Crystal, Space group, System, Functional, Remark, Result
tetragonal (P42/nmc) ZrO2 with Sn on 18.8% of the cation sites, -, "stress-free, one quasi-random Zr26Sn6O64 cell", r²SCAN+rVV10, -, cell volume per cation 34.01 Å3
the reaction Ti(N(CH3)2)2Cl2* + SiH3* → Ti(N(CH3)2)2Cl* + SiH3Cl* on Si-terminated C54-TiSi2(111), -, -, harmonic transition-state theory on optB88-vdW//rev-vdW-DF2, the same calculation in rev-vdW-DF2 missed its lab check on barriers, "log10 of the forward rate constant in s⁻¹ at 200 °C, per site at unit coverages -0.1; log10 of the forward rate constant in s⁻¹ at 300 °C, per site at unit coverages 2.1; log10 of the forward rate constant in s⁻¹ at 400 °C, per site at unit coverages 3.6"
Si(nPr)(OMe)3 adsorbed on amorphous SiO2 with 4.1 OH per nm², -, "non-dissociative adsorption, θ = 0.69 nm⁻²", ωB97M-V//r²SCAN+rVV10, "the same calculation in r2SCAN+rVV10 missed its lab check; one small patch, and a learned potential made the glass; the surface is metastable, as it has a lower form", "energy of adsorption, negative when adsorption is favorable -1.47 eV"
monoclinic hafnium oxide, "P2₁/c, #14", "Rhᵢ center, total magnetization (μB): 1 for q = +4, 0 for q = +3", DFT-HSE06, an unsure charge correction; such energies were too low in their lab check, vertical photoluminescence energy for electron capture at charge +4 4.70 eV
β-silicon nitride, "P6₃/m, #176", "(Oᵢ–C_N) defect complex, charge +1, Cs symmetry, local vibrational mode: the 2nd highest of 2, in a phonon gap", PBEsol at r²SCAN's lattice, "its lab check passed, but had no case like this", ν_harm 800 cm⁻¹
cyclo[CCHCH(O)CHCHCH]* → CHCHCHCCHCHO* on Ir(111), -, -, harmonic transition-state theory on r²SCAN+rVV10//rev-vdW-DF2, the same calculation in rev-vdW-DF2 missed its lab check on barriers, "200 °C forward rate constant, log10(k/s⁻¹) 2.2; 300 °C forward rate constant, log10(k/s⁻¹) 4.3; 400 °C forward rate constant, log10(k/s⁻¹) 5.7; log10 kb(300 °C) in s⁻¹, backward reaction -2.2"
the reaction CH3CN* → CH2CN* + H* on Si-terminated CoSi2(111), -, -, harmonic transition-state theory on RPBE//rev-vdW-DF2, -, "200 °C forward rate constant, log10(k/s⁻¹) -2.5; 300 °C forward rate constant, log10(k/s⁻¹) 0.2; 400 °C forward rate constant, log10(k/s⁻¹) 2.1; log10 kb (s⁻¹ per site, unit coverages) at 300 °C 4.4; log10 of the reactive sticking coefficient at 300 °C -14.0"
decomposition of surface-bound Al(CH₃)₂I to surface-bound Al(CH₃)₂ and iodine adatom on Mo(111), -, -, harmonic transition-state theory on RPBE//rev-vdW-DF2, -, "200 °C forward rate constant, log10(k/s⁻¹) 11.5; 300 °C forward rate constant, log10(k/s⁻¹) 11.6; 400 °C forward rate constant, log10(k/s⁻¹) 11.7; log10 kb (s⁻¹ per site, unit coverages) at 300 °C 7.6; log10 of the reactive sticking coefficient at 300 °C 0.0"